First-principles data

LiSc3Ru2 [P4/mmm], (001) surface
functional: r²SCAN
surface formation energy: 0.56 J/m^2

InCrTeO$_{6}$ [P-31c]
functional: r²SCAN
maximum local magnetic moment: 2.38 μ_B
magnetization: 0.00 T
min(E$_{non}$-FM) − E$_{FM}$: -8 meV per magnetic atom

EuTm2O4 [Pnma]
functional: r²SCAN
atomic volume: 13.8 Å^3/atom

Sc$_{5}$Zn$_{2}$Sb [I4/mcm]
functional: r²SCAN
atomic volume: 21.2 Å^3/atom